Calculations on the band of the antisymmetric Hf-Cl stretch of Cl bonded to Hf (one mode per cell) at the reacting site after the step HfCl4 → HfCl3* + Cl* on bare Co(0001) (0.8 nm² cell) with r2SCAN+rVV10 (remark: the product may have lower forms) yield a mean length of the stretching bonds of 2.354 Å and a Cartesian force constant between the bond's two atoms (along the bond) of 11.9 eV/Å².
With hybrid DFT (HSE06), we obtain for the nitrogen-sulfur pair (Nᵢ–S_Si) in diamond cubic silicon (charge 0, spin 1/2, about Cs symmetry, nucleus: Si with 1 N at 1.77 Å and 3 Si at 2.24 to 2.34 Å, 4.38 Å from the atom with the most spin) (remark: the cell is far too small for this state) a net spin on the atom (in its Voronoi cell) of 0.013 electrons, a net s spin on the atom (in its PAW sphere) of 0.005 electrons and a net p spin on the atom (in its PAW sphere) of 0.003 electrons.
Calculations on a surface O atom (bonded to H and Hf, and to Al of the adsorbate; donating an H bond to O; level with the adsorbate-free surface's top heavy atom) beside reacted Al(NMe2)3 (turned into C6H19AlN3 (with H from the slab, on Hf and O)) on amorphous HfO2 with 6.7 OH per nm² (coverage 0.84 per nm²) with r2SCAN ΔSCF on r2SCAN+rVV10 geometries (remark: its lab check passed, but had no case like this; one small patch, and a learned potential made the glass; other products may be lower) yield a core-level O 1s binding energy (from the vacuum level of the adsorbate-free surface, calibrated to one measured line) of 536.43 eV, a core-level O 1s binding-energy shift (relative to the substrate's own line) of 2.09 eV, an initial-state part of the O 1s shift (relative to the substrate's own line) of 0.92 eV and a final-state (screening) part of the O 1s shift (relative to the substrate's own line) of 1.17 eV.
With rev-vdW-DF2, we obtain for the decomposition of surface-bound NH₃ to surface-bound NH₂ and H on Ru(0001) with 5.9 coadsorbed C₂H₅ per nm² (slab cell with a surface area of 1.02 nm²) a N-H distance in the transition state (breaking bond) of 1.51 Å, a magnitude of the transition state's imaginary frequency (rigid slab) of 1267 cm-1, a net Bader charge on the adsorbate in the transition state of -0.27 e and a zero-point correction to the forward barrier of -0.26 eV.
With rev-vdW-DF2//r2SCAN+rVV10, we obtain for WF6 adsorbed on bare diamond(100), with symmetric dimers (2×1) (coverage 0.99 per nm², reacted: split into WF4 (on C) and 2 × F (on C), 2 W-F bonds opened) (remark: the same calculation in r2SCAN+rVV10 missed its lab check; other products may be lower) a reactive adsorption energy from the gas (negative if exothermic) of -1.73 eV.
Calculations on SiCl* + H* → HCl* + Si* on Rh(211) with harmonic transition-state theory on RPBE//rev-vdW-DF2 (remark: a lower path, on which other bonds change too, may exist; the path's real top is probably higher; probably too high; only an estimate, as no saddle converged; a reactant or product has no intact minimum) yield a log10 of the forward rate constant in s⁻¹ (200 °C, per site at unit coverages) of -11.8, a log10 of the forward rate constant in s⁻¹ (300 °C, per site at unit coverages) of -7.2 and a log10 of the forward rate constant in s⁻¹ (400 °C, per site at unit coverages) of -3.9.
Calculations on iridium at the tantalum position (IrTa) in tantalum hemicarbide (space group P3̄m1) (rich limits from the elemental reference phases or the onset of spontaneous vacancy formation, neglecting secondary compound phases) with optB86b-vdW on r2SCAN geometries (remark: not checked against measurements) yield a solution energy (Ta-rich, Ir from bulk Ir) of 1.77 eV and a solution energy (C-rich, Ir from bulk Ir) of 0.78 eV.
Calculations on the vacancy-gallium pair (VSi–GaSi) in zinc-blende SiGe (space group F4̄3m) (an ordered alloy, charge 0, spin 1/2, about C1 symmetry, nucleus: Ge with 3 Si at 2.42 to 2.51 Å, 3.71 Å from the atom with the most spin) with PBEsol on HSE06 geometries (remark: rough, as it's sensitive to the k-mesh; the isotropic part lacks core polarization) yield an isotropic ⁷³Ge hyperfine coupling a of -22.3 MHz and an axial ⁷³Ge hyperfine coupling b (A∥ = a + 2b) of -1.52 MHz.
With PBE0-D3(BJ)//ωB97X-D3(BJ), we obtain for the pre-reactive complex for the protonolysis reaction Ni(NH₂)Cl + NH₃ → Ni(NH₂)₂ + HCl in the gas phase (triplet state) (remark: not checked against measurements) an enthalpy at 298 K relative to the separated reactants of -98.3 kJ/mol.
Calculations on interstitial H in amorphous In-Sn-Zn oxide (In:Sn:Zn = 4:1:1) with DFT (r2SCAN) (remark: a learned potential made the glass; not checked against measurements; some of its traps are shallow in r2SCAN, and may ionise in a larger cell) yield a standard deviation over sites of the energy as a hydroxyl beside two trapped electrons less that as a hydride (charge -1) of 0.54 eV.
Calculations on an In atom (bonded to 5 O; to 6 O without the defect; 2.44 Å from the defect) at an O vacancy (charge 0; the missing O was bonded to 4 In; nearest metals In at 1.7 Å, In at 1.9 Å, In at 2.3 Å, In at 2.4 Å and Ga at 3.5 Å) in amorphous oxide of In and Ga in the atomic ratio 2:1 with DFT (r2SCAN) (remark: not checked against measurements; a learned potential made the glass; it may ionize in a larger cell; with the core hole its sign may differ) yield an initial-state In 1s binding-energy shift (relative to its element's mean in the defect-free film) of 0.06 eV and an initial-state In 1s binding-energy shift (relative to the same atom without the defect) of 0.12 eV.
Calculations on the hydrogen-strontium pair (Hᵢ–Sr_Hf) in HZO (space group Pc) (polar orthorhombic phase, Hf and Zr in alternate (001) planes, charge -1, atom: O with 1 Zr at 1.99 Å, 1 Hf at 2.02 Å and 1 Sr at 2.26 Å, 2.3 Å from the defect) with HSE06 ΔSCF on r2SCAN geometries (remark: such values missed their lab check) yield a core-level O 1s binding-energy shift (relative to the same site in the perfect crystal) of -0.66 eV and a core-level O 1s binding-energy shift (relative to the mean over O's sites in the perfect crystal) of -0.90 eV.
With r2SCAN on HSE06 geometries, we obtain for gold at the gallium position (AuGa) in α-gallium(III) nitride (charge +1, spin 3/2, about C3v symmetry, nucleus: Ga with 4 N at 1.93 to 1.95 Å, 3.24 Å from the atom with the most spin, mean of 6 alike) (remark: the isotropic part lacks core polarization; in a test radical the isotropic part was over 25% off the all-electron value) an isotropic ⁶⁹Ga hyperfine coupling a of -20.0 MHz and an axial ⁶⁹Ga hyperfine coupling b (A∥ = a + 2b) of -0.72 MHz.
Calculations on perovskite BaZrO3 with 2 Gd for Ba and 1 Ba vacancy in 8 formula units (lowest arrangement found, stress-free, space group Pmm2, pseudocubic axes a ≤ b ≤ c) with DFT-LDA (remark: not checked against measurements) yield a lattice constant a of 4.083 Å, a lattice constant b of 4.086 Å, a lattice constant c of 4.099 Å, a volume per formula unit of 68.39 Å³ and a mean bond angle at the anions that join octahedra of 159.6 degrees.
With HSE06 on r2SCAN geometries, we obtain for an O atom (bonded to 3 Ga at 1.88 to 1.95 Å) in amorphous In-Ga oxide (In:Ga = 1:5) (defect-free, quenched sample 6) (remark: such values missed their lab check; a learned potential made the glass) a quadrupole coupling C_Q of ¹⁷O of 6.24 MHz.
With HSE06 on r2SCAN geometries, we obtain for an In atom (bonded to 5 O at 2.10 to 2.20 Å) in amorphous oxide of In and Zn in the atomic ratio 1:2 (sample 6, generated by quenching, no defect introduced) (remark: such values missed their lab check, which had only other elements; a learned potential made the glass; the sign means little, as η is near 1) a quadrupole coupling C_Q of ¹¹⁵In of 103 MHz.
Calculations on one Ne atom in a-Zr₂Al₂O₇ with PBE0-D3(BJ) on r2SCAN+rVV10 geometries (remark: not checked against measurements; a learned potential made the glass; in some cells counted from a lower form of the glass) yield a barrier to permeation (highest point of the easiest path through the glass, relative to the free gas, median over 5 cells) of 2.97 eV and a barrier to diffusion (highest point of the easiest path through the glass, relative to the lowest site, median over 5 cells) of 2.29 eV.
With RPBE on r2SCAN geometries, we obtain for Zr migration by the vacancy mechanism in Re (space group P63/mmc) (on Re's site, paired with a vacancy of Re) (remark: not checked against measurements) a migration barrier (within the (001) plane) of 1.70 eV, a upper bound on the migration barrier (in all three dimensions) of 1.75 eV, a top of the highest hop in which the guest moves (above the lowest guest-vacancy pair) of 1.70 eV and a solute-vacancy binding energy (positive if they attract) of 0.68 eV.
Calculations on ZnO (space group P63mc) (wurtzite structure, in biaxial tension in (11-20), equal strains in the plane, free along its normal) with DFT (r2SCAN) yield a distance between the Zn-O neighbours that the load stretches most (at 14.5% biaxial strain) of 2.426 Å, a distance between the Zn-O neighbours that the load stretches most (at 15% biaxial strain) of 2.870 Å and a distance between the Zn-O neighbours that the load stretches most (at 16% biaxial strain) of 2.968 Å.
With LC-ωPBE-D3(BJ)/SMD//B3LYP-D4, we obtain for the splitting of the Ge-Ge bond by aqueous F⁻ in the Ge(OH)₂F-GeH₃ cluster representing germanium (associative pathway, 3 additional explicit waters, etchant concentration 1 mol/L) (remark: this method missed its lab check) a Gibbs energy of the reactant complex relative to the separated reactants (25 °C) of 17.5 kJ/mol, a Gibbs energy of the first transition state relative to the separated reactants (Ge-O forms and H transfer, 25 °C) of 113.8 kJ/mol, a Gibbs energy of the first intermediate relative to the separated reactants (adduct, 25 °C) of 41.6 kJ/mol, a Gibbs energy of the second transition state relative to the separated reactants (Ge-F forms, 25 °C) of 118.0 kJ/mol, a Gibbs energy of the second intermediate relative to the separated reactants (adduct, 25 °C) of 71.3 kJ/mol and a Gibbs energy of the third transition state relative to the separated reactants (Ge-Ge breaks, 25 °C) of 164.6 kJ/mol.
Calculations on an N atom (bonded to 1 H at 1.01 Å and 2 Si at 1.68 to 1.72 Å; 3.2 Å from the defect's centre; 5.0 Å into the amorphous Si3N4 from the other interface) at an N vacancy (charge +1; 4.2 Å into the amorphous Si3N4 from the interface) in a stack of Si3N4 on Si(111) with HSE06 ΔSCF (remark: atoms' shifts narrowly missed their lab check; one small model of the interface; atoms move off their sites) yield a core-level N 1s binding-energy shift (relative to the same atom without the defect) of -1.57 eV.
With ωB97M-V/SMD//B3LYP-D4 with no outer waters, we obtain for the [Ba(OH)₂(H₂O)₆] species in an aqueous medium (distorted square antiprismatic, singlet) an intrinsic atomic orbital charge on Ba of 1.85 e, a mean intrinsic atomic orbital charge per hydroxide ligand of -0.72 e, a mean intrinsic atomic orbital charge per water ligand of -0.07 e and an intrinsic atomic orbital charge on the most positive H of 0.425 e.
Calculations on molybdenum disilicide (space group P6₂22) (C40 phase, under uniaxial tensile stress along [0001]) with DFT (r2SCAN) (remark: treated as a metal, though r2SCAN gives it a small gap; past the first instability in r2SCAN) yield a transverse strain (perpendicular to the load and to [2-1-10], at 15% tensile strain) of -2.7 %, a transverse strain (perpendicular to the load and to [2-1-10], at 17.5% tensile strain) of -2.9 %, a transverse strain (perpendicular to the load and to [2-1-10], at 20% tensile strain) of -3.1 %, a transverse strain (perpendicular to the load and to [2-1-10], at 22.5% tensile strain) of -3.2 %, a transverse strain (perpendicular to the load and to [2-1-10], at 25% tensile strain) of -3.3 % and a transverse strain (perpendicular to the load and to [2-1-10], at 27.5% tensile strain) of -3.5 %.
Calculations on the tantalum-scandium pair (TaZr–ScZr) in monoclinic zirconium oxide (ground-state configuration in each charge state) with DD-r2SCAN (remark: its two charges lie on unlike sites or axes; not checked against measurements) yield a transition level above valence band (+1/0) of 0.84 eV, a pressure coefficient of the transition level's height above the valence band (+1/0) of 9 meV/GPa and a pressure coefficient of the transition level's depth below the conduction band (+1/0) of -7 meV/GPa.